Computed values

According to LAK, zinc-blende ZnS (F-43m, No. 216) has a m_e* of 0.21 m0. Experimentally, it has an electron mass of 0.34 m_e (zincblende, average mass at zone centre). According to LDA, cadmoselite (CdSe) (external pressure of 4 GPa) has a m_e* of 0.06 m0. Experiment gives CdSe (wurtzite, P63mc) at ambient pressure an electron mass of 0.13 m_e (300 K). At the PBEsol level, chalcopyrite-type LiPN2 (+2% uniaxial deformation along [100]) shows a m_e* of 0.46 m0. At the r²SCAN level, α-GeTe ((0001) biaxial strain, ε = +1%) shows a m_e* of 0.21 m0. At the PBEsol level, B3 AlAs ((111) biaxial strain, ε = -1%) shows a m_e* of 0.31 m0. Measurements on unstrained AlAs (F-43m) find an electron mass of 0.71 m_e (low temperature). According to LDA, In2ZnSe4 (I-4, No. 82) has a m_e* of 0.09 m0. According to LDA, CuScS2 (P3m1, No. 156) (+1.6% uniaxial deformation along [0001]) has a m_e* of 0.61 m0. At the RPBE level, rock-salt BaS (Fm-3m, No. 225) ((111) biaxial strain, ε_∥ = +1.5%, ε_⊥ = 0) shows a m_e* of 0.47 m0.